Calculated properties

HSEsol gives AlTaAs$_2$I$_2$ (Pm) (at 1 GPa) a theoretical band-gap energy of 0.5 eV. r²SCAN gives beta-Sn3N4 (P63/m) (-3% biaxial strain in the (0001) plane, other dimensions held) a theoretical band-gap energy of 0.9 eV. When unstrained Sn3N4 (γ, spinel, Fd-3m) is measured, the band gap is 1.55 eV.